Simulation summary

We ran DFT (r2SCAN) on wurtzite Al0.67Sc0.33N co-doped with Ca (4.17% of cation sites) and Hf (4.17% of cation sites) (zero stress, single Al28Sc16Hf2Ca2N48 SQS, monodomain state) (remark: not checked against measurements) and found that its elastic constant C11 is 284 GPa, its elastic constant C12 is 145 GPa, its elastic constant C13 is 130 GPa, its elastic constant C33 is 194 GPa and its elastic constant C44 is 96 GPa. We ran DFT (PBEsol) on wurtzite GaN co-doped with Mg (12.5% of cation sites) and W (4.17% of cation sites) (zero stress, single Ga40Mg6W2N48 SQS, monodomain state) (remark: not checked against measurements) and found that its elastic constant C11 is 301 GPa, its elastic constant C12 is 121 GPa, its elastic constant C13 is 93 GPa, its elastic constant C33 is 306 GPa and its elastic constant C44 is 80 GPa. When Hf0.25Zr0.75O2:Sc (Pca2₁, 12.5% cation-site substitution, 3.12% of O sites vacant for charge balance) (zero stress, single Zr21Hf7Sc4O62 SQS, single domain, axis 1 ∥ long axis, axis 3 ∥ P (fluorite reference)) is calculated with DFT-LDA (remark: not checked against measurements; the polar phase is strongly distorted), the elastic constant C11 is 344 GPa, the elastic constant C22 is 417 GPa, the elastic constant C33 is 423 GPa, the elastic constant C23 is 144 GPa, the elastic constant C13 is 116 GPa and the elastic constant C12 is 147 GPa. We ran hybrid DFT (HSE06) on HfO2:Ag (Pca2₁, 6.25% cation-site substitution, 4.69% of O sites vacant for charge balance) (zero stress, single Hf30Ag2O61 SQS, single domain, axis 1 ∥ long axis, axis 3 ∥ P (fluorite reference)) (remark: not checked against measurements) and found that its elastic constant C11 is 291 GPa, its elastic constant C22 is 372 GPa, its elastic constant C33 is 390 GPa, its elastic constant C23 is 129 GPa, its elastic constant C13 is 108 GPa and its elastic constant C12 is 136 GPa. We ran DFT (PBEsol) on polar o-phase ZrO2 (Pca2_1) doped with Sr on 3.12% of cation sites, with 1.56% of the O sites vacant for charge compensation and a further 3.12% vacant uncompensated (zero stress, single Zr31SrO61 SQS, single domain, axis 1 ∥ long axis, axis 3 ∥ P (fluorite reference)) (remark: not checked against measurements) and found that its elastic constant C11 is 334 GPa, its elastic constant C22 is 340 GPa, its elastic constant C33 is 331 GPa, its elastic constant C23 is 118 GPa, its elastic constant C13 is 112 GPa and its elastic constant C12 is 137 GPa. When Hf0.5Zr0.5O2 (polar orthorhombic, No. 29) doped with Y on 12.5% of cation sites and F on 6.25% of anion sites (zero stress, single Hf14Zr14Y4O60F4 SQS, single domain, axis 1 ∥ long axis, axis 3 ∥ P (fluorite reference)) is calculated with DFT (r2SCAN) (remark: not checked against measurements), the elastic constant C11 is 337 GPa, the elastic constant C22 is 375 GPa, the elastic constant C33 is 373 GPa, the elastic constant C23 is 127 GPa, the elastic constant C13 is 102 GPa and the elastic constant C12 is 133 GPa. We ran DFT (r2SCAN) on La,P-codoped polar orthorhombic HfO2 (Pca2₁) with 3.12% La and 3.12% P on the cation sites (zero stress, single Hf30LaPO64 SQS, single domain, axis 1 ∥ long axis, axis 3 ∥ P (fluorite reference)) (remark: not checked against measurements) and found that its elastic constant C11 is 325 GPa, its elastic constant C22 is 366 GPa, its elastic constant C33 is 367 GPa, its elastic constant C23 is 134 GPa, its elastic constant C13 is 106 GPa and its elastic constant C12 is 125 GPa. We ran DFT (PBEsol) on ZrO2:Ca (Pca2₁, 6.25% cation-site substitution, 3.12% of O sites vacant for charge balance) ((001) film, 0% biaxial strain, Zr30Ca2O62 SQS cell, single domain, axis 1 = long axis, axis 3 ∥ P (fluorite reference)) (remark: not checked against measurements; the polar phase is strongly distorted) and found that its elastic constant C11 is 325 GPa, its elastic constant C22 is 393 GPa, its elastic constant C33 is 388 GPa, its elastic constant C23 is 133 GPa, its elastic constant C13 is 110 GPa and its elastic constant C12 is 130 GPa. When wurtzite GaN co-doped with Be (4.17% of cation sites) and Zr (4.17% of cation sites) (zero stress, single Ga44Be2Zr2N48 SQS, monodomain state) is calculated with r2SCAN+rVV10 (remark: not checked against measurements), the elastic constant C11 is 348 GPa, the elastic constant C12 is 135 GPa, the elastic constant C13 is 104 GPa, the elastic constant C33 is 377 GPa and the elastic constant C44 is 92 GPa. We ran r2SCAN+rVV10 on Be-doped wurtzite ZnO with Be on 8.33% of cation sites ((0001) layer biaxially strained by +3%, one quasi-random Zn44Be4O48 structure, one polar domain) (remark: not checked against measurements) and found that its elastic constant C11 is 207 GPa, its elastic constant C12 is 115 GPa, its elastic constant C13 is 108 GPa, its elastic constant C33 is 174 GPa and its elastic constant C44 is 48 GPa. When Sc,P-codoped polar orthorhombic Hf0.5Zr0.5O2 (Pca2₁) with 9.38% Sc and 9.38% P on the cation sites (zero stress, single Hf13Zr13Sc3P3O64 SQS, single domain, axis 1 ∥ long axis, axis 3 ∥ P (fluorite reference)) is calculated with DFT (PBEsol) (remark: not checked against measurements), the elastic constant C11 is 272 GPa, the elastic constant C22 is 309 GPa, the elastic constant C33 is 324 GPa, the elastic constant C23 is 139 GPa, the elastic constant C13 is 99 GPa and the elastic constant C12 is 109 GPa. We ran r2SCAN+rVV10 on wurtzite ZnO with Zr on 2.08% of the cation sites and compensating vacancies on 2.08% of the cation sites (stress-free, one quasi-random Zn46ZrO48 cell, single domain) (remark: not checked against measurements) and found that its elastic constant C11 is 198 GPa, its elastic constant C12 is 126 GPa, its elastic constant C13 is 109 GPa, its elastic constant C33 is 199 GPa and its elastic constant C44 is 36 GPa. When Hf0.75Zr0.25O2:Ge (Pca2₁, Ge on 6.25% of cation sites) (zero stress, single Hf23Zr7Ge2O64 SQS, single domain, axis 1 ∥ long axis, axis 3 ∥ P (fluorite reference)) is calculated with DFT (PBEsol) (remark: not checked against measurements), the elastic constant C11 is 304 GPa, the elastic constant C22 is 374 GPa, the elastic constant C33 is 379 GPa, the elastic constant C23 is 130 GPa, the elastic constant C13 is 95 GPa and the elastic constant C12 is 118 GPa. We ran hybrid DFT (HSE06) on Sr,W-codoped polar orthorhombic HfO2 (Pca2₁) with 3.12% Sr and 3.12% W on the cation sites (zero stress, single Hf30SrWO64 SQS, single domain, axis 1 ∥ long axis, axis 3 ∥ P (fluorite reference)) (remark: not checked against measurements) and found that its elastic constant C11 is 309 GPa, its elastic constant C22 is 397 GPa, its elastic constant C33 is 387 GPa, its elastic constant C23 is 126 GPa, its elastic constant C13 is 84 GPa and its elastic constant C12 is 119 GPa. When Hf0.5Zr0.5O2 (polar orthorhombic, No. 29) doped with Al on 6.25% of cation sites and Cl on 3.12% of anion sites (zero stress, single Hf15Zr15Al2O62Cl2 SQS, single domain, axis 1 ∥ long axis, axis 3 ∥ P (fluorite reference)) is calculated with DFT (r2SCAN) (remark: not checked against measurements), the elastic constant C11 is 256 GPa, the elastic constant C22 is 370 GPa, the elastic constant C33 is 368 GPa, the elastic constant C23 is 119 GPa, the elastic constant C13 is 61 GPa and the elastic constant C12 is 100 GPa. We ran DFT (PBEsol) on polar orthorhombic (Pca21) Hf0.5Zr0.5O2 with La on 6.25% of the cation sites and H on 3.12% of the anion sites (stress-free, one quasi-random Hf15Zr15La2O62H2 cell, single domain, axis 1 the long one and 3 along the polarization as counted from fluorite) (remark: not checked against measurements) and found that its elastic constant C11 is 348 GPa, its elastic constant C22 is 361 GPa, its elastic constant C33 is 352 GPa, its elastic constant C23 is 125 GPa, its elastic constant C13 is 110 GPa and its elastic constant C12 is 141 GPa. When Ca-doped wurtzite Zn0.67Mg0.33O with Ca on 16.7% of cation sites (zero stress, single Zn24Mg16Ca8O48 SQS, monodomain state) is calculated with DFT (PBEsol) (remark: not checked against measurements), the elastic constant C11 is 173 GPa, the elastic constant C12 is 107 GPa, the elastic constant C13 is 97 GPa, the elastic constant C33 is 132 GPa and the elastic constant C44 is 40 GPa. We ran DFT (PBEsol) on wurtzite ZnO with gallium substituted on 12.5% of cation sites and a compensating cation-vacancy concentration of 6.25% of cation sites (zero stress, single Zn39Ga6O48 SQS, monodomain state) (remark: not checked against measurements) and found that its elastic constant C11 is 174 GPa, its elastic constant C12 is 101 GPa, its elastic constant C13 is 86 GPa, its elastic constant C33 is 173 GPa and its elastic constant C44 is 35 GPa. We ran hybrid DFT (HSE06) on La,Mo-codoped polar orthorhombic HfO2 (Pca2₁) with 12.5% La and 6.25% Mo on the cation sites (zero stress, single Hf26La4Mo2O64 SQS, single domain, axis 1 ∥ long axis, axis 3 ∥ P (fluorite reference)) (remark: not checked against measurements) and found that its elastic constant C11 is 136 GPa, its elastic constant C22 is 314 GPa, its elastic constant C33 is 313 GPa, its elastic constant C23 is 100 GPa, its elastic constant C13 is 23 GPa and its elastic constant C12 is 57 GPa. We ran DFT-LDA on Si,Ce-codoped polar orthorhombic HfO2 (Pca2₁) with 3.12% Si and 3.12% Ce on the cation sites (zero stress, single Hf30SiCeO64 SQS, single domain, axis 1 ∥ long axis, axis 3 ∥ P (fluorite reference)) (remark: not checked against measurements) and found that its elastic constant C11 is 387 GPa, its elastic constant C22 is 406 GPa, its elastic constant C33 is 397 GPa, its elastic constant C23 is 143 GPa, its elastic constant C13 is 128 GPa and its elastic constant C12 is 157 GPa. We ran DFT-LDA on polar orthorhombic (Pca21) HfO2 with Ca on 6.25% of the cation sites and Ta on 12.5% of the cation sites (stress-free, one quasi-random Hf26Ta4Ca2O64 cell, single domain, axis 1 the long one and 3 along the polarization as counted from fluorite) (remark: not checked against measurements) and found that its elastic constant C11 is 395 GPa, its elastic constant C22 is 403 GPa, its elastic constant C33 is 399 GPa, its elastic constant C23 is 140 GPa, its elastic constant C13 is 134 GPa and its elastic constant C12 is 159 GPa. We ran DFT (r2SCAN) on polar orthorhombic (Pca21) HfO2 with Sc on 9.38% of the cation sites and V on 9.38% of the cation sites (stress-free, one quasi-random Hf26Sc3V3O64 cell, single domain, axis 1 the long one and 3 along the polarization as counted from fluorite) (remark: not checked against measurements) and found that its elastic constant C11 is 291 GPa, its elastic constant C22 is 360 GPa, its elastic constant C33 is 364 GPa, its elastic constant C23 is 121 GPa, its elastic constant C13 is 73 GPa and its elastic constant C12 is 108 GPa. We ran DFT (r2SCAN) on wurtzite GaN co-doped with Ca (25% of cation sites) and Nb (12.5% of cation sites) (zero stress, single Ga30Ca12Nb6N48 SQS, monodomain state) (remark: not checked against measurements) and found that its elastic constant C11 is 210 GPa, its elastic constant C12 is 99 GPa, its elastic constant C13 is 86 GPa, its elastic constant C33 is 146 GPa and its elastic constant C44 is 43 GPa.